formula	case	functional	remark	electric quadrupole coupling constant C_Q of the O-17 nucleus [MHz]
amorphous In-Ga-Zn-O (In:Ga:Zn = 1:2:1)	O atom (bonded to 1 In, 1 Ga and 1 Zn; 3.03 Å from the defect) at an O vacancy holding one H (charge +1; as H on metal; the missing O was bonded to 1 In and 2 Ga; nearest metals Ga at 1.6 Å, Ga at 2.8 Å, In at 2.8 Å, In at 2.9 Å and Zn at 3.2 Å)	LAK on r2SCAN geometries	such values missed their lab check; a learned potential made the glass	4.81